r²SCAN+rVV10 gives a neutral F vacancy (site 1 of 4) in Ge2OF4 [Cc] (28-atom cell) (remark: doubtful: the result may have an error that comes from the set-up or the analysis) a largest atomic spin magnetic moment of 0.144 μ_B.
r2SCAN meta-GGA predicts that a (010) slab of RuBiAs [P2<sub>1</sub>/c, No. 14] (6.4 Å film) has a mean density of states in a window of roughly ±0.2 eV centred on E<sub>F</sub> of 0.569 states/eV per atom.